crystal	symmetry	case	functional	remark	result
non-crystalline Ga-Zn oxide of metal composition Ga:Zn = 5:1	-	Zn atom (bonded to 3 O; 3.44 Å from the defect) at an O vacancy holding two H (charge 0; as two H on metals; the missing O was bonded to 3 Ga; nearest metals Ga at 1.7 Å, Ga at 1.9 Å, Ga at 2.3 Å, Ga at 3.3 Å and Ga at 3.4 Å)	LAK on r2SCAN geometries	such values missed their lab check; a learned potential made the glass	electric quadrupole interaction constant C_Q(⁶⁷Zn) 43.4 MHz
BN	F-43m	interstitial Ag	DFT-HSE06	a lower state may be missing; this method missed its lab check	maximum stable charge state 2 e
SiCl4* → SiCl3* + Cl* on F-precovered, Si-terminated NbSi2(10-12) (16.3 F/nm²)	-	periodic surface cell of 1.53 square nanometres	harmonic transition-state theory on r2SCAN+rVV10//rev-vdW-DF2	the same calculation in rev-vdW-DF2 missed its lab check on clean surfaces' barriers; the surface itself rearranges; the layer rearranges into a lower form than its reference; the layer has a lower arrangement that the search missed; the barrier may be too high, as the path starts above the reactants' lowest state; counts from the reactant's rearranged layer; the top may be too high, as its layer is in a higher form than the reactant's; may include a further rebuilding of the surface; may be too fast, as any rise to the separated fragments isn't counted	log10 of the rate constant of the forward reaction in s⁻¹ at 200 °C -26.0; log10 of the rate constant of the forward reaction in s⁻¹ at 300 °C -19.5; log10 of the rate constant of the forward reaction in s⁻¹ at 400 °C -14.9
non-crystalline In-Zn oxide of metal composition In:Zn = 1:3	-	In atom (neighbours O at 2.08, 2.09, 2.17, 2.26, 2.28 and 2.28 Å; nearest metal Zn at 3.01 Å; 2.67 Å from the defect) at interstitial H (charge +1; as a hydroxyl; nearest metals Zn at 2.4 Å, Zn at 2.5 Å, In at 2.6 Å, In at 2.7 Å and In at 2.7 Å)	LAK on r2SCAN geometries	such values missed their lab check, which had only other elements; a learned potential made the glass	C_Q (e²qQ/h) of ¹¹⁵In -227 MHz; quadrupolar asymmetry 0.31
Ru(Me-amd)2(CO)2 adsorbed on Al-terminated RuAl(100)	-	Me-amd: N,N'-dimethylacetamidinate	detailed balance with unit sticking on r2SCAN+rVV10//rev-vdW-DF2	the same calculation in rev-vdW-DF2 missed its lab check on binding energies	lg(k_des/s⁻¹) at T = 200 °C -1.6; lg(k_des/s⁻¹) at T = 300 °C 2.5
short-circuited V(110)/Hf0.5Zr0.5O2(001)/V(110) capacitor with a polar Pca2_1 film	-	monodomain ferroelectric 8 cation layers thick, bcc V strained to be commensurate with it, ordered cation sublattice, sharp interfaces, zero of polarization at cubic fluorite	PBEsol with a finer k-mesh on r2SCAN+rVV10 geometries	the same calculation in r2SCAN+rVV10 missed its lab check; includes any change in the interface's bonding	switching-induced shift of the electron injection barrier (P away from minus toward the electrode) 0.37 eV
ZrHfO4	Pc	nearest-neighbor Mg_Hf–Ta_Hf pair, -1 charge state, polar o-phase, Hf and Zr ordered on alternate (001) planes	DFT-r2SCAN	-	QTAIM charge of a single O atom 0.9 Å away from the defect centre -1.24 e; QTAIM charge of a single O atom 2.1 Å away from the defect centre -1.34 e; QTAIM charge of a single O atom 2.4 Å away from the defect centre -1.35 e; QTAIM charge of a single O atom 2.5 Å away from the defect centre -1.29 e; QTAIM charge of a single O atom 2.6 Å away from the defect centre -1.31 e; QTAIM charge of a single O atom 2.7 Å away from the defect centre -1.33 e
non-crystalline In-Zn oxide of metal composition In:Zn = 1:2	-	Zn atom (bonded to 4 O; 3.75 Å from the defect) at an O vacancy holding one H (charge +1; as H on metal; the missing O was bonded to 3 In and 2 Zn; nearest metals Zn at 1.9 Å, In at 2.1 Å, In at 2.5 Å, In at 2.7 Å and Zn at 2.7 Å)	HSE06 on r2SCAN geometries	such values missed their lab check; a learned potential made the glass	electric quadrupole interaction constant C_Q(⁶⁷Zn) 23.2 MHz
chd adsorbed on Ru(0001) precovered with 11.8 F per nm²	-	1.02 nm² cell, chd: 1,3-cyclohexadiene	optB88-vdW//rev-vdW-DF2	the same calculation in rev-vdW-DF2 missed its lab check on clean surfaces; includes a transfer of charge that depends on the cell, and is probably overstated; it binds differently on the clean surface	coverage-induced change in adsorption energy from the clean surface (positive if weaker) 0.92 eV
the reaction Rh(acac)3* + O* → Rh(acac)2* + CH3C(O)2CHC(CH3)O* on Rh(100)	-	acac: acetylacetonate	harmonic transition-state theory on optB88-vdW//rev-vdW-DF2	the same calculation in rev-vdW-DF2 missed its lab check on barriers; the path may rise further; only an estimate, as no saddle converged	lg(k_f/s⁻¹) at 200 °C, site-normalised, unit coverages 4.2; lg(k_f/s⁻¹) at 300 °C, site-normalised, unit coverages 5.7; lg(k_f/s⁻¹) at 400 °C, site-normalised, unit coverages 6.7; log10 of the site-normalized backward rate constant in s⁻¹ at unit coverages, 300 °C -2.1
amorphous In-Zn oxide (In:Zn = 2:1)	-	In atom (neighbours O at 2.10, 2.13, 2.16, 2.16, 2.22 and 2.54 Å; nearest metal In at 3.13 Å; 2.95 Å from the defect) at interstitial H (charge +1; as a hydroxyl; nearest metals In at 2.6 Å, Zn at 2.6 Å, In at 2.7 Å, In at 2.7 Å and In at 3.0 Å)	LAK ΔSCF on r2SCAN geometries	not checked against measurements; a learned potential made the glass; includes a lasting rearrangement of the glass; without the cell's charged background, about 0.2 eV higher per unit of positive charge	In 3d core-level shift (CLS) from the mean In binding energy in the pristine film -0.03 eV
cubic BAs	F-43m	interstitial W, neutral	PBEsol (partly with r2SCAN force constants) + T-matrix	not checked against measurements; from a small supercell, whose images affect the defect strongly; the force constants are rough	f_res,min from the phonon scattering phase shifts, sharp or broad resonance 2.9 THz
YAG (Al5Y3O12)	Ia-3d	Cr_Y	DFT-r2SCAN	-	d_NN(Cr–O) at q = +2 1.81 Å; Cr off-site displacement, q = +2 0.56 Å
(0001) surface of LaF3	-	ligand transfer F* + SiFCl3 → Cl* + SiF2Cl2, which hands Cl to a top La atom (originally bonded to 9 F), in-plane supercell area: 1.33 nm2	r2SCAN+rVV10	not checked against measurements; other bonds change too	ΔE_rxn from the most strongly bound state found to the separated products 0.73 eV
cubic Y2O3	Ia-3	V_Y, Y site type: 6 × O at mean 2.28 Å, spin polarization 0 μB at q = -1 and 1 μB at q = -2, metastable minimum used for q = -2	HISS	one charge is never the lowest (negative U); this method missed its lab check	(−/2−) defect level above the top of the valence band 2.38 eV; (−/2−) defect level below the bottom of the conduction band 4.04 eV
Ge	-	nearest-neighbor P_Ge–Si_Ge pair, C_3v configuration in the +1 charge state, lattice constants fixed at measured values	RPBE	-	Si–P bond length at the defect (64-site supercell, single k-point) 2.338 Å
cubic Ni	Fm-3m	densely packed, square-faceted A step on the (111) facet, vicinal model: unreconstructed (557), single-height steps, terrace width = 12.0 Å	RPBE on rescaled PBEsol geometries	the same calculation in r2SCAN+rVV10 missed its lab check	E_step per period along the step 358 meV; ledge energy per unit length 142.7 meV/Å
2H-MoSe2	-	Ca_Mo	DFT-HSE06	this charge state isn't settled	d_NN(Ca–Se) at q = -3 2.70 Å; Ca off-site displacement, q = -3 0.02 Å
V_O with added N near the a-HfO2/a-In3GaZn2O8 interface	-	within non-crystalline In3GaZn2O8, 0.5 Å from interface no. 2	DFT-HSE06	one site in one model; the glass itself may hold the carrier; includes a wider rearrangement of the stack; this method missed its lab check	Fermi level above the amorphous In3GaZn2O8 VBM at which charge states +4 and +1 have equal formation energy 1.39 eV
H_i near the Al2SiO5/GaN(0001) interface	-	1.8 Å into amorphous Al2SiO5 from interface 1, Ga face (0001) of GaN against Al2SiO5, bonded to 1 O at charge +1 and to 1 Si at charge -1	DFT-HSE06	one site in one model; one charge is only metastable; the H stays a proton, with its electrons on the stack's own atoms; its depth differs with its charge; this method missed its lab check; includes rebonding	position of the vertical 0 → +1 level above the top of the valence band of GaN 2.32 eV; E_relax after vertical transition (0 → +1) 2.28 eV; mass-weighted structural difference between the equilibrium geometries in charge states +1 and 0 6.0 amu^½ Å
reaction CH* → C* + H* on Al/Cu-terminated θ-CuAl2(101)	-	-	harmonic transition-state theory on RPBE//rev-vdW-DF2	-	log10 of the rate constant of the forward reaction in s⁻¹ at 200 °C -0.2; log10 of the rate constant of the forward reaction in s⁻¹ at 300 °C 2.2; log10 of the rate constant of the forward reaction in s⁻¹ at 400 °C 3.8
β-Ga2O3	C2/m	Ce_Ga, BTE-RTA at 300 K, defect density 1e20 cm⁻³, oct. Ga site, defect charge +1, no ph-e scattering	PBEsol (partly with r2SCAN force constants) + T-matrix and Boltzmann transport	the same calculation in r2SCAN missed its lab check on dopants that give free carriers; the defect's scattering is probably a little low	frequency at which the cumulative κ_L reaches 50% of its total 2.2 THz; phonon mean free path (MFP) at which cumulative κ reaches 50% of the total 36 nm
non-crystalline Ga-Zn oxide of metal composition Ga:Zn = 1:1	-	O atom (bonded to 2 Ga and 1 Zn; 3.67 Å from the defect) at an O vacancy (charge +2; the missing O was bonded to 2 Ga and 1 Zn; nearest metals Zn at 2.0 Å, Ga at 2.2 Å, Ga at 2.9 Å, Zn at 3.3 Å and Ga at 3.5 Å)	DFT-r2SCAN	such values missed their lab check; a learned potential made the glass	C_Q(¹⁷O) -4.86 MHz; quadrupolar asymmetry 0.64
gas-phase dissociative electron attachment e⁻ + ScCl2(NHtBu) → ScCl2 + NHtBu⁻	-	-	CCSD(T)//ωB97X-D3(BJ)	not checked against measurements	thermochemical threshold E_th(0 K) 3.80 eV
atomic Si adsorbed on Si-terminated PtSi(011) (axes b < a < c) precovered with 15.8 Si per nm²	-	1.58 nm² cell	rev-vdW-DF2	this method missed its lab check on clean surfaces; the search may have missed a lower arrangement of the layer	energy of formation from SiH4(g) and H2(g) 0.16 eV; coverage-induced change in adsorption energy from the clean surface (positive if weaker) 0.12 eV
gaseous V(vinyl)4	-	name: tetravinylvanadium	ωB97X-D3(BJ)	-	V–C distance (center to ligand) 1.997 Å; smallest angle subtended at vanadium by two bonded carbon atoms 102 °; largest carbon–vanadium–carbon bond angle 113 °
amorphous phase of Hf2Si2O5N2	-	reaction Si-O + H2 → Si-H + H-O of one molecule with one Si-O bond, at one 1.63 Å bond picked for a low product, with the attacked Si bonded to 1 O and 3 N, and the leaving O to 1 Si and 2 Hf at angles of 123° and 126° to the bond	rev-vdW-DF2 on r2SCAN+rVV10 geometries	the same calculation in r2SCAN+rVV10 missed its lab check on reaction energies; a learned potential made the glass; other bonds change too; the search is unsure in glasses with a metal	reaction energy relative to the gas-phase molecule and the pristine glass (negative = exothermic) 0.02 eV
amorphous Ga-Zn oxide (Ga:Zn = 2:1)	-	O atom (neighbours Ga at 1.90 Å (which has 4 O), Ga at 1.91 Å (4 O), Ga at 1.93 Å (4 O); 2.78 Å from the defect) at an O vacancy (charge 0; the missing O was bonded to 2 Ga and 1 Zn; nearest metals Ga at 1.7 Å, Zn at 1.7 Å, Ga at 2.4 Å, Ga at 3.2 Å and Ga at 3.5 Å), 1 eV broadening, energy scale calibrated to ZnO's measured peak	r2SCAN with half a core hole	such values missed their lab check; a learned potential made the glass	E_onset (O K-edge, σ = 0.25 Mb) 532.82 eV; center of gravity of the O K-edge absorption from 528 to 548 eV 538.85 eV; O K-edge XAS peak position (1st of 2 peaks) 535.1 eV; energy of the 2nd of 2 maxima in the oxygen K-edge X-ray absorption spectrum 537.2 eV
HF-induced Ge–O bond scission in GeF3-OSi(OH)3 (a cluster representing germanium silicate) in water	-	3 extra explicit H2O, [etchant] = 1 M, associative alternative to the lowest pathway found	ωB97M-V/SMD//B3LYP-D4	this method missed its lab check; rough, as a constrained structure stands in for a saddle	ΔG‡ at 25 °C (maximum rise in G from the reactants or any prior minimum) 50.2 kJ/mol
hexagonal Co	P6_3/mmc	constant hydrostatic P = −2 GPa, tension ∥ [0001], other σ_ij relaxed, σ and ε referenced to the state under P alone	DFT-PBEsol	past the first instability in PBEsol	deformation enthalpy at 12.5% elongation 150.2 meV atom⁻¹; deformation enthalpy at 15% elongation 203.4 meV atom⁻¹; deformation enthalpy at 17.5% elongation 260.0 meV atom⁻¹; deformation enthalpy at 20% elongation 318.9 meV atom⁻¹; deformation enthalpy at 22.5% elongation 378.8 meV atom⁻¹; deformation enthalpy at 25% elongation 438.8 meV atom⁻¹
AlN	-	nearest-neighbor S_N–Zn_Al pair, charge +1, spin 1/2, about Cs symmetry, nucleus: Al with 4 N at 1.89 Å, 2.87 Å from the atom with the most spin	DD-PBE0 on HSE06 geometries	the isotropic part lacks core polarization	isotropic hyperfine parameter a for ²⁷Al 6.90 MHz; axial part b of the aluminum-27 hyperfine interaction (A∥ = A_iso + 2b) 0.40 MHz
bare Cu(111)	-	band of the symmetric Cu-O stretch of O bonded to three Cu (mixed with the antisymmetric Ru-O stretch of O bonded to three Cu and Ru; one mode per cell) at the reacting site after the step RuO4 → RuO3* + O*, 0.9 nm² cell	r2SCAN+rVV10	such values missed their lab check in r2SCAN+rVV10; the product may have lower forms	harmonic vibrational frequency 533 cm⁻¹